Calculated properties

[DSH] tetragonal Cs5AuO2Se (space group P4/mmm, #123), Pt_Au, 1 in 4 (remark: doubtful): calculated largest energy gap near the Fermi level = 3.344 eV
[HSE06] tetragonal IrPdNi2Si2 (space group P4mm, #99), neutral Pd_Ni, 24-atom cell: N(E) within ~0.4 eV of E_F = 0.260 states/eV per atom
[AM05] orthorhombic Hf2Ga2Al (space group Fdd2, #43), neutral Ga_Al, 30-atom cell, from the pure elements (remark: doubtful: it includes the strain energy of another functional's geometry): formation enthalpy = -0.1 eV
[r2SCAN] orthorhombic ordered Mg0.875Zn0.125O (space group Pmmm, #47), P_O (site 1 of 4), 1 in 16: net μ_spin per cell = 0.999 μB, maximum site-projected spin moment = 0.328 μB
[PBEsol+DMFT] γ-Ni2SiO4, P_Ni, 1 in 8: largest persistent d-electron local moment in the paramagnet = 1.892 μB, largest unscreened (instantaneous) d-shell local moment = 1.925 μB
[PBEsol] YTi2Rh2 (space group I4/mmm), neutral H interstitial, 25-atom cell: N(E) within ~0.4 eV of E_F = 0.860 states/eV per atom
[HLE17] SrCaAg2 (space group P4/mmm), (110) surface, 10.6 Å film: N(E) within ~0.2 eV of E_F = 0.751 states/eV per atom
[r2SCAN] monoclinic SrLa2Ag2Al7 (space group C2/m, #12), Pb_Ag, 1 in 6: lattice parameter along the a axis = 9.981 Å, b-axis lattice constant = 5.760 Å, lattice parameter c = 9.669 Å, average distance from the impurity site to the 6 nearest atoms = 2.918 Å, ΔV_atom/V_atom = 1.812 %
[PBEsol] Rh4CuNiAl6 (space group C2/m): formation energy from the elements = -0.9 eV atom⁻¹
[PBEsol] PbHf3O7 (space group P21/m): calculated band gap = 3.0 eV
[PBEsol] (001)-oriented orthorhombic Mg5Pt6In surface (space group Immm, #71), 18.8 Å film: surface energy σ = 1.7 J/m2
[r2SCAN] (100)-oriented tetragonal CaZnGa3 surface (space group I4mm, #107), 4.1 Å film: surface energy σ = 0.9 J/m2
[r2SCAN] orthorhombic Sc4Ga3Ge (space group Pmm2, #25), neutral Sc_Ga (site 1 of 3), 32-atom cell, from the pure elements: formation enthalpy = 2.5 eV
[HSE06] tetragonal ZnCo2O4 (space group I41/amd, #141), Ni_Co, 1 in 8 (remark: doubtful: it includes the strain energy of another functional's geometry): ΔE_sub = 1.2 eV
[DD-RSH-CAM] rhombohedral CsClF6 (space group R-3m, #166), Br_Cl, 1 in 4: calculated largest energy gap near the Fermi level = 6.879 eV, calculated energy gap between occupied and unoccupied states = 6.879 eV
[TM] monoclinic Ba4Au5Ge3 (space group Cm, #8), neutral V_Ge (next to 3 Au), 36-atom cell: N(E) within ~0.4 eV of E_F = 0.439 states/eV per atom
[vdW-DF-C09] Cu2GeTe3, (010) surface slab, about 13 Å thick: N(E) within ~0.2 eV of E_F = 0.164 states/eV per atom
[MACE-MPA-0 (machine-learned potential)] V2FeGa (space group Ama2), neutral Fe-on-V antisite (site 1 of 2), 32-atom cell, from the pure elements: formation enthalpy = 0.2 eV
[optB88-vdW] (100)-oriented orthorhombic V4WRu surface (space group Cmmm, #65), 6.3 Å film: N(E) within ~0.2 eV of E_F = 1.276 states/eV per atom
[LDA] Hf5Mo5Ge6 (space group P321), neutral Mo vacancy (14-fold site), 32-atom cell, from the pure elements (remark: doubtful: it includes the strain energy of another functional's geometry): formation enthalpy = 1.0 eV
[MACE-MPA-0 (machine-learned potential)] tetragonal LaBiO2Te (space group I4mm, #107): Hill shear modulus = 22.74 GPa, VRH Young's modulus = 61.95 GPa, c11 = 143.3 GPa, c12 = 53.98 GPa, c13 = 47.17 GPa, c33 = 102.8 GPa
[r2SCAN] trigonal Ta5VCN5 (space group P3m1, #156), neutral C_N (site 1 of 5), 48-atom cell: mean outward displacement of first-shell atoms from the defect site = -0.006 Å, max. displacement of host atoms = 0.016 Å
[HISS] monoclinic V3B4 (space group C2/m, #12): N(E) within ~0.4 eV of E_F = 0.276 states/eV per atom
[optB88-vdW] orthorhombic IrGeP (space group Pmn21, #31), neutral Ge_Ir, 24-atom cell, from the pure elements (remark: doubtful: it includes the strain energy of another functional's geometry): formation enthalpy = 3.7 eV
[r2SCAN] triclinic ordered Sn0.5Ge0.5Se2 (space group P1, #1) (remark: doubtful): harmonic mean of the directional hole effective masses = 1.244 m0
[BEEF-vdW] hexagonal LaAuGe (space group P63/mmc, #194): N(E) within ~0.4 eV of E_F = 0.557 states/eV per atom
[r2SCAN] (10-10)-oriented hexagonal Ag2V3S6Se surface (space group P-62m, #189), 14.1 Å film: workfunction = 4.8 eV
[r2SCAN] tetragonal Rh4PtGa5 (space group P4/mmm, #123), neutral C_i, 40-atom cell, from the pure elements: formation enthalpy = 3.1 eV
[TASK] cubic BaSnO3 (space group Pm-3m, #221): 50th-percentile optical transition energy = 10.77 eV
[DD-PBE0] vacancy-ordered double perovskite Rb2HfCl6, Ta_Hf, 1 in 4 (remark: doubtful): calculated largest energy gap near the Fermi level = 3.347 eV
[HISS] tetragonal CuMn5S8 (space group I-4m2, #119), Cd_Mn (4-fold site), 1 in 10: net μ_spin per cell = 25 μB, maximum site-projected spin moment = 4.096 μB
[PBEsol] Hf7ZrV6Fe6W4 (space group R3m): mean atomic volume = 15 Å³ per atom